[PBEsol] Ir(111)/Mo(110)/Ir(111) heterostructure (fcc/bcc/fcc, 4 atomic planes of Mo), layers named in order from the bottom, domain matching 15:14:15 in surface cells, strain within 1.4%, close-packed rows offset in azimuth by 11° then 11° relative to the preceding layer, two leads crystallographically aligned (remark: the same calculation in r2SCAN missed its lab check; an idealized interface): Mo/upper Ir interface work of adhesion = 5.39 J/m^2
[RPBE] the hcp Ru(0001) / 4 atomic planes of hcp Ti(0001) / fcc Rh(111) junction, listed from the bottom up, matched at 16:13:16 surface cells, strained by up to 1.2%, each crystal's close-packed rows turned from the last one's by 14° then 14° (remark: the same calculation in r2SCAN missed its lab check; an idealized interface): work of adhesion (between the lower Ru and the Ti) = 4.33 J/m², Ti/upper Rh interface work of adhesion = 4.69 J/m^2
[RPBE] the fcc Al(111) / 7 atomic planes of N-terminated rock-salt TaN(111) / fcc Al(111) junction, listed from the bottom up, matched at 16:13:16 surface cells, strained by up to 0.5%, each crystal's close-packed rows turned from the last one's by 14° then 14°, the two leads aligned (remark: the same calculation in r2SCAN missed its lab check; an idealized interface): interface work of adhesion, TaN/top Al = 0.95 J/m^2
[PBEsol] fcc Rh(111) / 4 atomic planes of W2N (fcc metal with ordered N in half of its octahedral holes)(001) / fcc Rh(111) junction, layers named in order from the bottom, domain matching 15:5:15 in surface cells, strain within 2%, close-packed rows offset in azimuth by 4° then 4° relative to the preceding layer, two leads crystallographically aligned (remark: the same calculation in r2SCAN missed its lab check; an idealized interface; a layer is distorted or partly rebuilt; a lower structure may exist): interface work of adhesion, W2N/top Rh = 4.25 J/m^2
[RPBE] coincidence interface of RuAl(110) with Al-terminated α-Al2O3(0001), 8:5 surface unit cells, twist angle 0°, in-plane strain in Al2O3 of 2.3% and 0.3% (remark: the same calculation in r2SCAN missed its lab check; an idealized interface; a lower structure may exist; the conductor's atoms have changed the termination; the interface was relaxed in a higher electronic state; its electronic or magnetic state is unsure): work of adhesion = 1.42 J/m^2
[RPBE] bcc Mo(110)/bcc Nb(110) (4 ML)/bcc Mo(110) trilayer, bottom → top, ε_max = 3.1%, close-packed rows ∥ (remark: the same calculation in r2SCAN missed its lab check; an idealized interface): Nb/upper Mo interface work of adhesion = 4.85 J/m^2
[r2SCAN] bcc W(110)/bcc Ta(110) (7 ML)/bcc W(110) trilayer, bottom → top, ε_max = 2.7%, close-packed rows ∥ (remark: this method missed its lab check; an idealized interface): Ta/upper W interface work of adhesion = 6.46 J/m^2
[PBEsol] bcc Mo(110) / bcc W(110) junction, bottom → top, ε_max = 0.3%, close-packed rows ∥ (remark: the same calculation in r2SCAN missed its lab check; an idealized interface): Wad (W on Mo) = 6.74 J/m^2